DFT results

formula	symmetry	system	functional	result
RhPt3	Pm-3m	+1.2% biaxial strain in the (001) plane	PBEsol+DMFT	largest lasting moment of a d shell in the paramagnet 0.264 μB; largest instantaneous moment of a d shell 1.303 μB; mass enhancement of the quasiparticles 1.111
Tl₆Co₅Mn	Cmmm	-	PBEsol+DMFT	largest lasting moment of a d shell in the paramagnet 3.398 μB; largest instantaneous moment of a d shell 3.553 μB
Ni₃PdCo	Imm2	-1.2% axial strain in the [001] direction	PBEsol+DMFT	largest lasting moment of a d shell in the paramagnet 1.509 μB; largest instantaneous moment of a d shell 1.843 μB; mass enhancement of the quasiparticles 3.130
CrO	P4₂/mmc	(001)-plane biaxial strain: -0.8%	PBEsol+DMFT	largest lasting moment of a d shell in the paramagnet 3.726 μB; largest instantaneous moment of a d shell 3.815 μB
orthorhombic PdSi	-	-	PBEsol+DMFT	largest lasting moment of a d shell in the paramagnet 0.000 μB; largest instantaneous moment of a d shell 0.780 μB; mass enhancement of the quasiparticles 1.013
Pt₂Co₅Ir	Amm2	-	PBEsol+DMFT	largest lasting moment of a d shell in the paramagnet 1.294 μB; largest instantaneous moment of a d shell 1.784 μB; mass enhancement of the quasiparticles 2.393
NbOCl₂	C2/m	-	PBEsol+DMFT	largest lasting moment of a d shell in the paramagnet 0.000 μB; largest instantaneous moment of a d shell 1.460 μB
TiReSe₄	Cmmm	-	PBEsol+DMFT	largest lasting moment of a d shell in the paramagnet 0.114 μB; largest instantaneous moment of a d shell 1.541 μB; mass enhancement of the quasiparticles 1.035
VMgN₂	P6₃/mmc	using the MgMoN₂ cell parameters	PBEsol+DMFT	largest lasting moment of a d shell in the paramagnet 0.483 μB; largest instantaneous moment of a d shell 1.696 μB; mass enhancement of the quasiparticles 1.656
InAgAu₂Co	P3m1	-	PBEsol+DMFT	largest lasting moment of a d shell in the paramagnet 1.014 μB; largest instantaneous moment of a d shell 1.619 μB; mass enhancement of the quasiparticles 2.568
AlCoRuNb	Pmmm	-	PBEsol+DMFT	largest lasting moment of a d shell in the paramagnet 0.486 μB; largest instantaneous moment of a d shell 1.708 μB; mass enhancement of the quasiparticles 1.600
Ni₃Co₃Ru	R3m	(0001)-plane biaxial strain: +0.75%	PBEsol+DMFT	largest lasting moment of a d shell in the paramagnet 1.008 μB; largest instantaneous moment of a d shell 1.700 μB; mass enhancement of the quasiparticles 2.297
CuPt₂Co₂	Imm2	-	PBEsol+DMFT	largest lasting moment of a d shell in the paramagnet 1.265 μB; largest instantaneous moment of a d shell 1.767 μB; mass enhancement of the quasiparticles 2.795
Ni₆CoSb	P4/mmm	(110)-plane biaxial strain: -0.5%	PBEsol+DMFT	largest lasting moment of a d shell in the paramagnet 1.521 μB; largest instantaneous moment of a d shell 1.838 μB
TiHf₂SiC₄	P3m1	P3m1 chemical order, 40% hetero-pairs	PBEsol+DMFT	largest lasting moment of a d shell in the paramagnet 0.000 μB; largest instantaneous moment of a d shell 1.473 μB
VSnS₂Se₂	P3̄m1	-	PBEsol+DMFT	largest lasting moment of a d shell in the paramagnet 0.934 μB; largest instantaneous moment of a d shell 1.988 μB; mass enhancement of the quasiparticles 1.906
Al₄CuCo₂	C2/m	-	PBEsol+DMFT	largest lasting moment of a d shell in the paramagnet 0.332 μB; largest instantaneous moment of a d shell 1.392 μB; mass enhancement of the quasiparticles 1.498
NiCo₂Ru	Cm	at 16 GPa	PBEsol+DMFT	largest lasting moment of a d shell in the paramagnet 0.470 μB; largest instantaneous moment of a d shell 1.543 μB; mass enhancement of the quasiparticles 1.697
Fe₂Lu₂O₃Se₂	I4/mmm	-	PBEsol+DMFT	largest lasting moment of a d shell in the paramagnet 3.709 μB; largest instantaneous moment of a d shell 3.752 μB
HfNi7	P-6m2	+2.4% shear strain between [1-100] and [0001]	PBEsol+DMFT	largest lasting moment of a d shell in the paramagnet 0.274 μB; largest instantaneous moment of a d shell 1.048 μB; mass enhancement of the quasiparticles 1.786
Ni₇Pd	P6̄m2	-	PBEsol+DMFT	largest lasting moment of a d shell in the paramagnet 0.386 μB; largest instantaneous moment of a d shell 1.048 μB; mass enhancement of the quasiparticles 2.452
NiAgI₄	C2	-	PBEsol+DMFT	largest lasting moment of a d shell in the paramagnet 0.460 μB; largest instantaneous moment of a d shell 1.052 μB; mass enhancement of the quasiparticles 1.400
NbIrGa5	P4/mmm	-	PBEsol+DMFT	largest lasting moment of a d shell in the paramagnet 0.235 μB; largest instantaneous moment of a d shell 1.758 μB; mass enhancement of the quasiparticles 1.099
Ru3Co	Imm2	-	PBEsol+DMFT	largest lasting moment of a d shell in the paramagnet 0.402 μB; largest instantaneous moment of a d shell 1.584 μB; mass enhancement of the quasiparticles 1.419